Calculated properties

Hf2Pd3Cu2 (space group C2/m) / r2SCAN / unscreened Drude plasma energy 3.75 eV / minimum unscreened plasma energy over polarizations 3.00 eV / position of the lowest plasmon resonance 11.05 eV / solar absorptance of an opaque sample 48 % / T_vis of a 10 nm film 26 % / width of the hyperbolic region 0.00 eV
tetragonal Pd3CuZn4 (space group #123) / r2SCAN / lightness (L*) 84 / a* (CIELAB colour) 3 / b* coordinate in CIELAB colour space 13 / chroma in the CIE L*a*b* colour space 13
TaSe2 (space group Fmm2) / r²SCAN+rVV10 / hole effective mass along a 0.76 m₀ / c-axis hole mass m_h,c 2.1 m₀ / hole effective mass along the b axis 2.5 m₀
La2PtAuGe4 (space group Amm2) / r2SCAN / C_abs/V of a small sphere in water (400–700 nm) 16 μm²/μm³ / C_abs/V of a small sphere in water (700–1350 nm) 5.6 μm²/μm³
monoclinic Sn3S2Cl2 (space group #12) / r²SCAN+rVV10 / calculated energy gap 1.03 eV
CsAg2VSe4 (space group Ama2) / r²SCAN+rVV10 / shortest V–Se distance 2.28 Å / shortest Ag–Se distance 2.57 Å / shortest Cs–Se distance 3.52 Å
PuOCl4 (space group I4/m) / r²SCAN+rVV10 / spacing between the uppermost valence band and the next one of like spin 0.28 eV
hexagonal MgIrAl (space group #189) / r2SCAN / partial DOS of Ir 5d states at E_F per eV and Ir atom 0.33 / partial DOS of Al 3p states at E_F per eV and Al atom 0.30